DFT results

Within a mean-field microkinetic model on r²SCAN+rVV10//rev-vdW-DF2 (worse than guessing on published processes), thermal ALD of Rh on Rh(111) from Rh(MeCp)(chd), then NH3, then H2 (doses: 10 Pa for 2 s then 100 Pa for 10 s then 100 Pa for 10 s, with 5 s purges, chd: 1,3-cyclohexadiene) (remark: this model missed its lab check; the model has no sink for the precursor's carbon, so any that stays limits growth; the slab's lower magnetic state isn't used; no growth of Rh, with solid C favoured; that may be false, as this functional puts deposition too far uphill; not yet steady) is found to have a net Rh growth per cycle (100 °C) of 0.0058 atoms/nm².